Computed values

HSE06 on r2SCAN geometries run on amorphous Ga-Zn mixed oxide with a molar Ga-to-Zn ratio of 5:1, O atom (bonded to 2 Ga and 2 Zn; 3.74 Å from the defect) at interstitial H (charge -1; as H on metal; nearest metals Zn at 1.7 Å, Ga at 1.7 Å, Zn at 2.8 Å, Ga at 3.1 Å and Ga at 3.1 Å) (remark: such values missed their lab check; a learned potential made the glass; usually not the lowest form at this charge) finished: ¹⁷O NMR quadrupolar coupling parameter C_Q = -3.23 MHz
r2SCAN+rVV10 run on silicon-rich hydrogenated amorphous silicon nitride (SiN:H) with 13% H (modelled as Si52N56H16), reaction Si-H + HBr → Si-Br + H2 of one molecule with one Si-H bond, at one 1.49 Å bond picked as typical, with the attacked Si bonded to 2 H and 2 N, and the leaving H to 1 Si, at the transition state (remark: the glass is a bond-switching model) finished: imaginary normal-mode frequency with the remainder of the glass matrix immobilized = 299 1/cm, d(Si–H) between the attacked and leaving atoms = 1.69 Å, Si···Br separation of the attacked centre and the guest molecule's Br = 2.89 Å, distance between the Br of the molecule and the transferred H = 1.80 Å, distance between the leaving H and the transferred H = 0.90 Å
HSE06-D3(BJ)//r2SCAN+rVV10 run on hydroxylated m-HfO₂(1̄11) (2.3 terminal OH nm⁻², 2.3 bridging OH nm⁻²), reaction O-H* + SiH(NMe2)3 → O-SiH(NMe2)2* + HNMe2 (first ligand exchange), calculated in a cell of 1.31 square nanometers (remark: r2SCAN+rVV10 missed its lab check on barriers; a higher saddle may lie on the way; includes a rearrangement after desorption) finished: overall barrier E_b (biggest climb from any state to a downstream state, up to and including desorption) = 0.46 eV
PBEsol on HSE06 geometries run on 4H-SiC, Si-site Ta, 4H polytype, charge -1, spin 1, on the quasi-cubic site of Si, about C3v symmetry, nucleus: Si with 4 C at 1.86 to 1.91 Å, 3.31 Å from the atom with the most spin, mean of 3 alike finished: atomic spin population (Voronoi partitioning) = 0.019 electrons
PBEsol on HSE06 geometries run on β-Ga₂O₃ (space group C2/m), pair made of Ga-site Ca and Ga-site Sn, charge +1, spin 1/2, on the Ga site with 6 O at a mean 2.00 Å and the Ga site with 6 O at a mean 2.00 Å, about C1 symmetry, nucleus: Ga with 6 O at 1.93 to 2.06 Å, 2.06 Å from the atom with the most spin (remark: the isotropic part lacks core polarization) finished: ⁶⁹Ga isotropic hyperfine coupling = -37.2 MHz, ⁶⁹Ga anisotropic hyperfine parameter b (A∥ = a + 2b) = -0.30 MHz
r2SCAN run on Ru (space group P6₃/mmc), interstitial N paired with Cu substituting for Ru, 96-site cell, d_pair = 3.32 Å, 3 host neighbors in common, CN(N–Ru) = 6 (remark: not checked against measurements) finished: binding energy (positive for attraction) = 0.202 eV
LDA run on P42/nmc Hf₀.₅Zr₀.₅O₂ with S replacing 1.56% of the anions, zero stress, one Hf₁₆Zr₁₆O₆₃S special quasirandom structure (SQS) (remark: not checked against measurements) finished: computed E_g (counting any defect levels) = 3.48 eV
r2SCAN+rVV10 run on Au_2 on a bare (110)-oriented rutile TiO₂ substrate, unreacted with the surface (remark: this method missed its lab check; depends on the slab's thickness) finished: E(heaped or upright) − E(flat-lying) = 0.82 eV